Computed values

With PBEsol, we obtain for single In adatom, θ-TaN(0001) with full NH coverage in place of the next N (not reacted with the substrate) (remark: the same calculation in r2SCAN+rVV10 missed its lab check; an idealized termination) an adatom binding energy Eb, free-atom reference (positive = bound) of 2.01 eV.